Computed values

Within r2SCAN, HfPd₉Ga₂ in P4/mmm, no. 123 is found to have an interband ε2 (3 eV) of 13 and an interband ε2 (5 eV) of 7.3. NiIr₅Ga₄ in P4/mmm, no. 123 was studied in r2SCAN, where its interband ε2 (0.5 eV) equals 35, its interband ε2 (0.75 eV) equals 26, its interband ε2 (1 eV) equals 26, its interband ε2 (1.25 eV) equals 32, its interband ε2 (1.5 eV) equals 26 and its interband ε2 (2 eV) equals 21. Zr2GeSb in R-3m was studied in r2SCAN, where its interband ε2 (0.5 eV) equals 9.9, its interband ε2 (0.75 eV) equals 10, its interband ε2 (1 eV) equals 12, its interband ε2 (1.25 eV) equals 13, its interband ε2 (1.5 eV) equals 18 and its interband ε2 (2 eV) equals 22. Within r2SCAN, Sc2RhCuIn4 in Amm2 is found to have an interband ε2 (3 eV) of 16 and an interband ε2 (5 eV) of 8.6. Within r2SCAN, NdAg₂In in Fm-3m, no. 225 is found to have an interband ε2 (3 eV) of 13 and an interband ε2 (5 eV) of 7.6. CaZn₄Ga₃ in P4/mmm, no. 123 was studied in r2SCAN, where its interband ε2 (3 eV) equals 21 and its interband ε2 (5 eV) equals 4.6. Y₄RhIr₃ in P4/mmm, no. 123 was studied in r2SCAN, where its interband ε2 (0.5 eV) equals 125, its interband ε2 (0.75 eV) equals 73, its interband ε2 (1 eV) equals 43, its interband ε2 (1.25 eV) equals 27, its interband ε2 (1.5 eV) equals 18 and its interband ε2 (2 eV) equals 9.6. Mo₂FeNi₃ in P6₃/mmc, no. 194 was studied in r2SCAN, where its interband ε2 (3 eV) equals 25 and its interband ε2 (5 eV) equals 7.6. Within r2SCAN, Rh₈SnGe₂ in Immm, no. 71 is found to have an interband ε2 (0.5 eV) of 92, an interband ε2 (0.75 eV) of 70, an interband ε2 (1 eV) of 64, an interband ε2 (1.25 eV) of 46, an interband ε2 (1.5 eV) of 39 and an interband ε2 (2 eV) of 28. La5Ni2Si in I4/mcm was studied in r2SCAN, where its interband ε2 (0.5 eV) equals 98, its interband ε2 (0.75 eV) equals 69, its interband ε2 (1 eV) equals 47, its interband ε2 (1.25 eV) equals 30, its interband ε2 (1.5 eV) equals 22 and its interband ε2 (2 eV) equals 22. Ti₄Ir₃Cu in Fmmm, no. 69 was studied in r2SCAN, where its interband ε2 (3 eV) equals 19 and its interband ε2 (5 eV) equals 14. Within r2SCAN, Pt₉AgIn₂ in P4/mmm, no. 123 is found to have an interband ε2 (3 eV) of 13 and an interband ε2 (5 eV) of 5.7. Au2AgGa in P4/mmm was studied in r2SCAN, where its interband ε2 (0.5 eV) equals 44, its interband ε2 (0.75 eV) equals 46, its interband ε2 (1 eV) equals 24, its interband ε2 (1.25 eV) equals 23, its interband ε2 (1.5 eV) equals 19 and its interband ε2 (2 eV) equals 15. Within r2SCAN, Hf3Fe2Zn3 in P-62m is found to have an interband ε2 (0.5 eV) of 69, an interband ε2 (0.75 eV) of 45, an interband ε2 (1 eV) of 49, an interband ε2 (1.25 eV) of 39, an interband ε2 (1.5 eV) of 32 and an interband ε2 (2 eV) of 20. UNi₂P₂ in I4/mmm, no. 139 was studied in r2SCAN, where its interband ε2 (0.5 eV) equals 65, its interband ε2 (0.75 eV) equals 46, its interband ε2 (1 eV) equals 42, its interband ε2 (1.25 eV) equals 33, its interband ε2 (1.5 eV) equals 26 and its interband ε2 (2 eV) equals 19. NiPd₄Cu in P4/mmm, no. 123 was studied in r2SCAN, where its interband ε2 (3 eV) equals 9.7 and its interband ε2 (5 eV) equals 5.6. Within r2SCAN, wilkmanite (trinickel tetraselenide) is found to have an interband ε2 (3 eV) of 7.4 and an interband ε2 (5 eV) of 5.1. Sc₂Mg₂Ag₂CdTl in P-4m2, no. 115 was studied in r2SCAN, where its interband ε2 (3 eV) equals 18 and its interband ε2 (5 eV) equals 8.6. Within r2SCAN, Y₂RuIr in Fm-3m, no. 225 is found to have an interband ε2 (3 eV) of 8.3 and an interband ε2 (5 eV) of 10. Within r2SCAN, YPdPtAl in P-3m1, no. 164 is found to have an interband ε2 (3 eV) of 9.9 and an interband ε2 (5 eV) of 5.8. Within r2SCAN, Ni₂Ga in C2/m, no. 12 is found to have an interband ε2 (0.5 eV) of 46, an interband ε2 (0.75 eV) of 41, an interband ε2 (1 eV) of 39, an interband ε2 (1.25 eV) of 39, an interband ε2 (1.5 eV) of 30 and an interband ε2 (2 eV) of 17. NaIrIn₃ in Cmmm, no. 65 was studied in r2SCAN, where its interband ε2 (0.5 eV) equals 54, its interband ε2 (0.75 eV) equals 33, its interband ε2 (1 eV) equals 17, its interband ε2 (1.25 eV) equals 19, its interband ε2 (1.5 eV) equals 24 and its interband ε2 (2 eV) equals 22. Within r2SCAN, Nb6AlSn in Amm2 is found to have an interband ε2 (3 eV) of 21 and an interband ε2 (5 eV) of 11. Within r2SCAN, Pd₂CuAgAu₄ in P4/mmm, no. 123 is found to have an interband ε2 (3 eV) of 10 and an interband ε2 (5 eV) of 4.7. Within r2SCAN, HoCd in Pm-3m is found to have an interband ε2 (0.5 eV) of 5.4, an interband ε2 (0.75 eV) of 6.0, an interband ε2 (1 eV) of 17, an interband ε2 (1.25 eV) of 22, an interband ε2 (1.5 eV) of 21 and an interband ε2 (2 eV) of 16. Within r2SCAN, Sr₂PdPt in P4/mmm, no. 123 is found to have an interband ε2 (0.5 eV) of 26, an interband ε2 (0.75 eV) of 23, an interband ε2 (1 eV) of 26, an interband ε2 (1.25 eV) of 34, an interband ε2 (1.5 eV) of 32 and an interband ε2 (2 eV) of 15. Within r2SCAN, Zr3Pd2Zn in P4mm is found to have an interband ε2 (3 eV) of 13 and an interband ε2 (5 eV) of 11. PdTi₄S₈ in C2/m, no. 12 was studied in r2SCAN, where its interband ε2 (0.5 eV) equals 24, its interband ε2 (0.75 eV) equals 25, its interband ε2 (1 eV) equals 22, its interband ε2 (1.25 eV) equals 14, its interband ε2 (1.5 eV) equals 11 and its interband ε2 (2 eV) equals 11. Within r2SCAN+rVV10, Ag₃TiS₄ in P-43m, no. 215 is found to have an interband ε2 (0.5 eV) of 2.9, an interband ε2 (0.75 eV) of 0.28, an interband ε2 (1 eV) of 0.00, an interband ε2 (1.25 eV) of 0.04, an interband ε2 (1.5 eV) of 1.6 and an interband ε2 (2 eV) of 0.84. Within r2SCAN, Sc6GaS5 in C2/m is found to have an interband ε2 (3 eV) of 5.3 and an interband ε2 (5 eV) of 5.4. Hf5Sn3Ge in P63/mcm was studied in r2SCAN, where its interband ε2 (3 eV) equals 15 and its interband ε2 (5 eV) equals 13. Within r2SCAN, Y₃Ni₃In in Cmcm, no. 63 is found to have an interband ε2 (0.5 eV) of 88, an interband ε2 (0.75 eV) of 51, an interband ε2 (1 eV) of 35, an interband ε2 (1.25 eV) of 26, an interband ε2 (1.5 eV) of 21 and an interband ε2 (2 eV) of 18.